DFT results

With transition-state theory on rev-vdW-DF2//r²SCAN+rVV10 (no better than guessing on published processes), we obtain for the initial uptake of dicarbonyl(methylcyclopentadienyl)(nitrosyl)molybdenum with no inhibitor on clean Cu(111) compared with amorphous SiO2 with an OH density of 4.1 nm⁻² (precursor pressure at the surface 10 Pa) (remark: this method missed its lab check on sticking probabilities; first steps on ideal surfaces, not a film's selectivity; one patch of a glass that a learned potential made; the limits are for a further step that takes 1 s or no time; the slab has a lower form; this approach missed its lab check on selectivity) a lower limit of log10 of the uptake rate on Cu(111) over that on SiO2 (150 °C) of 11.3, a lower limit of log10 of the uptake rate on Cu(111) over that on SiO2 (250 °C) of 6.6, a lower limit of log10 of the uptake rate on Cu(111) over that on SiO2 (350 °C) of 5.0, a upper limit of log10 of the uptake rate on Cu(111) over that on SiO2 (150 °C) of 12.5, a upper limit of log10 of the uptake rate on Cu(111) over that on SiO2 (250 °C) of 10.1 and a upper limit of log10 of the uptake rate on Cu(111) over that on SiO2 (350 °C) of 8.5.